Sc2In2S in R-3m, rhombohedral, -1.5% uniaxial strain along [11-20] by PBEsol → N(E) within ~0.2 eV of EF 0.641 states/eV per atom, E_strained − E_unstrained 1.304 meV atom⁻¹, applied uniaxial stress (σ > 0 for tension) -1.208 GPa
PtZnAg2 in P-6m2, hexagonal by r²SCAN+SOC → N(E) within ~0.2 eV of EF 0.352 states/eV per atom, average Fermi velocity 8.395 10⁵ m/s
ZnZr2Sn in I4/mmm, tetragonal by HSE06 → N(E) within ~0.2 eV of EF 0.487 states/eV per atom, average Fermi velocity 5.377 10⁵ m/s, Hill shear modulus 57.20 GPa, Hill-averaged Young's modulus 145.6 GPa, C11 151.8 GPa, C12 87.88 GPa
LaPdZn2Al in Imm2, orthorhombic by LDA → N(E) within ~0.2 eV of EF 0.722 states/eV per atom
h-TiAl2 by rev-vdW-DF2 → N(E) within ~0.2 eV of EF 0.445 states/eV per atom
BAl3AsSb3 in R3m by PBEsol → N(E) within ~0.2 eV of EF 0.030 states/eV per atom
zinc-blende CuO, -2.4% uniaxial strain along [110] by MS2 → N(E) within ~0.2 eV of EF 1.139 states/eV per atom, average Fermi velocity 2.855 10⁵ m/s
SbAuNiSn in P3m1, trigonal by WC → N(E) within ~0.2 eV of EF 0.440 states/eV per atom, average Fermi velocity 7.133 10⁵ m/s
YScIrZn in F-43m, cubic by LAK → N(E) within ~0.2 eV of EF 0.533 states/eV per atom, average Fermi velocity 5.812 10⁵ m/s
RuCoNiAl3 in P4mm, +2% biaxial strain in the (110) plane, other dimensions held by r²SCAN → N(E) within ~0.2 eV of EF 0.359 states/eV per atom, E_strained − E_unstrained 13.84 meV atom⁻¹, ⟨σ∥⟩ (tension positive) 8.636 GPa
TaNbVN3 in P-6, hexagonal by r²SCAN → N(E) within ~0.2 eV of EF 0.228 states/eV per atom, polarization-averaged intraband plasma energy 2.703 eV, basal-plane Drude plasma energy ħω_p 2.775 eV, c-axis Drude plasma frequency 2.553 eV, orientationally averaged ρλ figure of merit 30.17 10⁻¹⁶ Ω m², in-plane ρλ product 27.99 10⁻¹⁶ Ω m²
WC-type HfS in P-6m2, hexagonal, +2.4% biaxial strain in the (11-20) plane by LDA (VWN) → N(E) within ~0.2 eV of EF 0.059 states/eV per atom
TiNbRu4Al2 in Pmm2 by r²SCAN → N(E) within ~0.2 eV of EF 0.664 states/eV per atom
HfZr3Pd2 in P4mm, tetragonal, at 4 GPa by MS-B86bl → N(E) within ~0.2 eV of EF 0.645 states/eV per atom
ZrIrZnIn in F-43m, cubic, +1% uniaxial strain along [110] by WC → N(E) within ~0.2 eV of EF 0.240 states/eV per atom, average Fermi velocity 2.701 10⁵ m/s
YPt5As in P4/mmm by LDA (VWN) → N(E) within ~0.2 eV of EF 0.281 states/eV per atom